First-principles data

| Crystal | Symmetry | Functional | Calculated energy gap, corrected for any spin-orbit coupling, minus the depth of the self-trapped hole (STH) state measured from the VBM [eV] |
|---|---|---|---|
| Sn$_{2}$SiO$_{6}$ | C2/c, monoclinic | derived from HSE06, and from the study of self-trapping (r2SCAN, with the carrier's self-interaction removed), with any spin-orbit correction | 1.72 |
| beta-TaON | P21/c | derived from HSE06, and from the study of self-trapping (r2SCAN+rVV10, with the carrier's self-interaction removed), with any spin-orbit correction | 2.42 |
| Bi$_{2}$Ge$_{2}$O$_{7}$ | C2/m, monoclinic | derived from HSE06, and from the study of self-trapping (r2SCAN, with the carrier's self-interaction removed), with any spin-orbit correction | 1.71 |
| Cs$_{2}$CaH$_{4}$ | I4/mmm, tetragonal | derived from HSE06, and from the study of self-trapping (r2SCAN, with the carrier's self-interaction removed), with any spin-orbit correction | 0.67 |
| ZnInAlO4 | Cmcm | derived from HSE06, and from the study of self-trapping (r2SCAN, with the carrier's self-interaction removed), with any spin-orbit correction | 1.58 |
| Ag$_{2}$WO$_{4}$ | P$\bar{1}$, triclinic | derived from HSE06, and from the study of self-trapping (r2SCAN, with the carrier's self-interaction removed), with any spin-orbit correction | 2.36 |
| tetragonal In$_{2}$S$_{3}$ | - | derived from HSE06, and from the study of self-trapping (r2SCAN, with the carrier's self-interaction removed), with any spin-orbit correction | 0.85 |
| Li$_{3}$Zn$_{2}$SbO$_{6}$ | C2/m, monoclinic | derived from HSE06, and from the study of self-trapping (r2SCAN, with the carrier's self-interaction removed), with any spin-orbit correction | 2.87 |
| GaNbO$_{4}$ | C2/m, monoclinic | derived from HSE06, and from the study of self-trapping (r2SCAN, with the carrier's self-interaction removed), with any spin-orbit correction | 3.32 |
| InO(OH) | Pmn2$_{1}$, orthorhombic | derived from HSE06, and from the study of self-trapping (r2SCAN, with the carrier's self-interaction removed), with any spin-orbit correction | 1.87 |
| NaInSi$_{2}$O$_{6}$ clinopyroxene | - | derived from HSE06, and from the study of self-trapping (r2SCAN, with the carrier's self-interaction removed), with any spin-orbit correction | 3.19 |
| MgBeO2 | I-42d | derived from HSE06, and from the study of self-trapping (r2SCAN, with the carrier's self-interaction removed), with any spin-orbit correction | 3.67 |
| BiNbO$_{4}$ | Cmc2$_{1}$, orthorhombic | derived from HSE06, and from the study of self-trapping (r2SCAN, with the carrier's self-interaction removed), with any spin-orbit correction | 2.59 |
| SrZnO2 | Pnma | derived from HSE06, and from the study of self-trapping (r2SCAN+rVV10, with the carrier's self-interaction removed), with any spin-orbit correction | 3.25 |
| CsNbB$_{2}$O$_{6}$ | Pmn2$_{1}$, orthorhombic | derived from HSE06+D3, and from the study of self-trapping (r2SCAN, with the carrier's self-interaction removed), with any spin-orbit correction | 2.45 |
| Cs$_{3}$In$_{2}$Cl$_{9}$ | R$\bar{3}$c, rhombohedral | derived from HSE06, and from the study of self-trapping (r2SCAN, with the carrier's self-interaction removed), with any spin-orbit correction | 2.21 |
| Y$_{3}$BiO$_{6}$ | R$\bar{3}$, rhombohedral | derived from HSE06, and from the study of self-trapping (r2SCAN, with the carrier's self-interaction removed), with any spin-orbit correction | 1.63 |
| Sr7Zr(BO3)6 | R-3 | derived from HSE06, and from the study of self-trapping (r2SCAN, with the carrier's self-interaction removed), with any spin-orbit correction | 3.39 |
| Ti$_{3}$GeO$_{8}$ | P2/m, monoclinic | derived from HSE06, and from the study of self-trapping (r2SCAN, with the carrier's self-interaction removed), with any spin-orbit correction | 2.30 |
| LiSi$_{2}$N$_{3}$ | Cmc2$_{1}$, orthorhombic | derived from HSE06, and from the study of self-trapping (r2SCAN+rVV10, with the carrier's self-interaction removed), with any spin-orbit correction | 5.27 |
| Ba$_{2}$OSe | P4/nmm, tetragonal | derived from HSE06, and from the study of self-trapping (r2SCAN+rVV10, with the carrier's self-interaction removed), with any spin-orbit correction | 2.33 |
| TlVO3 | Pbcm | derived from HSE06, and from the study of self-trapping (r2SCAN+rVV10, with the carrier's self-interaction removed), with any spin-orbit correction | 1.91 |
| S$_{4}$N$_{2}$ | P4$_{2}$nm, tetragonal | derived from HSE06, and from the study of self-trapping (r2SCAN+rVV10, with the carrier's self-interaction removed), with any spin-orbit correction | 1.67 |
| Na$_{2}$SnSe$_{3}$ | P2$_{1}$/c, monoclinic | derived from HSE06, and from the study of self-trapping (r2SCAN, with the carrier's self-interaction removed), with any spin-orbit correction | 1.54 |
| Cd$_{2}$Ta$_{2}$O$_{7}$ | C2/m, monoclinic | derived from HSE06, and from the study of self-trapping (r2SCAN, with the carrier's self-interaction removed), with any spin-orbit correction | 3.82 |
| Sr$_{3}$SbBO$_{3}$ | P6$_{3}$/mmc, hexagonal | derived from HSE06, and from the study of self-trapping (r2SCAN, with the carrier's self-interaction removed), with any spin-orbit correction | 2.02 |
| double perovskite Ca$_{3}$TeO$_{6}$ | - | derived from HSE06, and from the study of self-trapping (r2SCAN, with the carrier's self-interaction removed), with any spin-orbit correction | 3.62 |
| tohdite (Al$_{5}$O$_{7}$(OH)) | - | derived from HSE06, and from the study of self-trapping (r2SCAN, with the carrier's self-interaction removed), with any spin-orbit correction | 4.54 |
| BaGe(AsO$_{4}$)$_{2}$ | C2/m, monoclinic | derived from HSE06, and from the study of self-trapping (r2SCAN, with the carrier's self-interaction removed), with any spin-orbit correction | 2.97 |
| Ga$_{2}$GeO$_{5}$ | Cmcm, orthorhombic | derived from HSE06, and from the study of self-trapping (r2SCAN, with the carrier's self-interaction removed), with any spin-orbit correction | 2.34 |
| Ge$_{2}$N$_{3}$H | Cmc2$_{1}$, orthorhombic | derived from HSE06, and from the study of self-trapping (r2SCAN+rVV10, with the carrier's self-interaction removed), with any spin-orbit correction | 3.49 |
| LuAsO$_{4}$ | I4$_{1}$/amd, tetragonal | derived from HSE06, and from the study of self-trapping (r2SCAN, with the carrier's self-interaction removed), with any spin-orbit correction | 4.18 |